According to PBEsol+D3(BJ), a sheet of Ga2SeS (P-3m1) (2 layers) has a CBM depth below vacuum of 3.89 eV.
According to DFT (r2SCAN), a (010)-oriented triclinic AuGaTe₃ surface (P1̄) (12.8 Å film) has a CBM depth below vacuum of 4.57 eV.
According to DFT (PBEsol), the (010) surface of CsZnInP2 (C2/m) (4.2 Å film) has a CBM depth below vacuum of 2.63 eV.
According to DFT (r2SCAN), a (100)-oriented orthorhombic BeHgS₂ surface (Pna2₁) (6.4 Å film) has a CBM depth below vacuum of 4.03 eV.
At the DFT-LDA level, a (112̄0)-oriented rhombohedral ZnSe surface (R3m) (6.0 Å film) shows a CBM depth below vacuum of 3.85 eV. Experiment gives ZnSe (F-43m) an electron affinity of 4.1 eV.
At the DFT (PBEsol) level, a (100) slab of KAuBr₃ (about 11 Å thick (on the ordered crystal's own axes), with Cl for the outermost Br) shows a CBM depth below vacuum of 4.99 eV.
At the DFT (PBEsol) level, a (010)-oriented orthorhombic SrPb₄Se₅ surface (Immm) (6.1 Å film) shows a CBM depth below vacuum of 3.14 eV.
According to rVV10, a 2D slab of trigonal BiSeBr (P3m1) (2 layers) (remark: doubtful) has a CBM depth below vacuum of 4.72 eV.